| Formula | Symmetry | System | Functional | Computed minimum direct energy gap [eV] |
|---|---|---|---|---|
| KAgPtF6 | P312 | -2% biaxial strain in the (0001) plane | PBEsol | 1.995 |
| Ga2Al6N6AsP | Cm, no. 8 | +1% strain applied along the [100] axis | HSE06 | 0.356 |